Calculated properties

According to r²SCAN, VFeRhPt [Pmmm] (+1% uniaxial strain along [001], other dimensions held) (remark: doubtful) has a density of states within about 0.2 eV of the Fermi energy of 0.513 states/eV per atom, a Fermi velocity averaged over the Fermi surface of 3.891 10⁵ m/s, a spin polarization near EF of -75.25 %, a highest spin magnetic moment among all atomic sites of 3.172 μB, an energy difference ΔE with respect to the unstrained lattice of 1.361 meV per atom and a stress along the uniaxial loading direction (positive for tension) of 3.027 GPa.